First-principles data

Al1 K1 Na1 Ni2 Rh2 Si3 (No. 99)
functional: DFT (r2SCAN)
bulk modulus B: 39 GPa

Ac1 As1 (No. 225)
functional: DFT (r2SCAN)
bulk modulus B: 64 GPa

Re3Co (R-3m)
functional: DFT (r2SCAN)
bulk modulus B: 351 GPa

Cu3 Ge4 Ni9 P2 (No. 189)
functional: DFT (r2SCAN)
bulk modulus B: 177 GPa

Sc2GaTe (P63/mmc)
functional: DFT (r2SCAN)
bulk modulus B: 70 GPa

Cl2 N1 Rb1 Sr2 (No. 164)
functional: r2SCAN+rVV10
bulk modulus B: 42 GPa

Hf1 O4 Sn1 (No. 18)
functional: DFT (r2SCAN)
bulk modulus B: 190 GPa

NbAlB (Cmcm)
functional: DFT (r2SCAN)
bulk modulus B: 192 GPa